monoclinic Gd₃BiO₃(100) covered by cubic HfW₂(100) by r²SCAN+rVV10 with HSE06 band edges (remark: this method failed a lab check: a barrier's change between two metals on one substrate; 4f levels left out) → n-type SBH 0.82 eV, p-type SBH -0.20 eV
trigonal BaMg₂Sb₂(0001)/monoclinic Y₂S₃(101̄) by r²SCAN+rVV10 with HSE06 band edges → valence band offset E_v(BaMg₂Sb₂) − E_v(Y₂S₃) 1.62 eV, conduction band offset E_c(BaMg₂Sb₂) − E_c(Y₂S₃) 0.44 eV
In/AlGaAs₂(110) Schottky contact by r²SCAN with HSE06 band edges (remark: this method failed a lab check: a barrier's change between two contacts on one III–V crystal; this method failed a lab check: a barrier's change between two nitrides or other such compounds on Si or Ge) → n-type SBH 1.14 eV, p-type SBH 0.60 eV
Be(0001) on KBr(001) (rock salt structure) by r²SCAN+rVV10 with HSE06 band edges → n-type SBH 3.90 eV
rhombohedral Ga₂O₃(011̄2)/orthorhombic NiSi(001) by r²SCAN+rVV10 (remark: this method missed its lab check) → out-of-plane high-frequency dielectric constant of the film 4.03
monolayer BiOI on NiTe2 by r²SCAN+rVV10 → rigid work of separation 0.235 J m⁻², interface distance d 3.667 Å, WF of the contact 4.658 eV, vacuum-level shift ΔE_vac upon sheet adsorption -0.031 eV
tetragonal AgInSe₂(110)/tetragonal CuGaTe₂(110) by r²SCAN+rVV10 with HSE06 band edges (remark: not checked against measurements) → valence band offset E_v(AgInSe₂) − E_v(CuGaTe₂) -0.69 eV, conduction band offset E_c(AgInSe₂) − E_c(CuGaTe₂) -1.01 eV
In0.375Al0.625As0.25Sb0.75/Al0.9375Ga0.0625Sb on GaSb(110) by HSE06 + SOC → conduction band offset E_c(Al₀.₉₃₇₅Ga₀.₀₆₂₅Sb) − E_c(In₀.₃₇₅Al₀.₆₂₅As₀.₂₅Sb₀.₇₅) 0.127 eV, valence band offset E_v(In₀.₃₇₅Al₀.₆₂₅As₀.₂₅Sb₀.₇₅) − E_v(Al₀.₉₃₇₅Ga₀.₀₆₂₅Sb) 0.071 eV, calculated band gap E_g of In₀.₃₇₅Al₀.₆₂₅As₀.₂₅Sb₀.₇₅ 1.201 eV, calculated band gap E_g of Al₀.₉₃₇₅Ga₀.₀₆₂₅Sb 1.399 eV
C2/m CoGe(110) on R-3m Ge4As2Te7(0001) by r²SCAN+rVV10 with HSE06 band edges (remark: this method failed a lab check: a barrier's change between two metals on one substrate) → p-type SBH -0.10 eV
B2 NdZn(110)/t-HfO₂(100) by r²SCAN+rVV10 → shortest nearest-neighbour distance across the interface 2.39 Å, interface dipole Δ 0.86 eV
Sn(100) on BaO-ended BaZrO3(001) (cubic perovskite structure) by r²SCAN+rVV10 with HSE06 band edges → n-type SBH 1.33 eV
2D heterostructure HfNI/SnS by r²SCAN+rVV10 with HSE06 band edges → conduction band offset E_c(HfNI) − E_c(SnS) -0.962 eV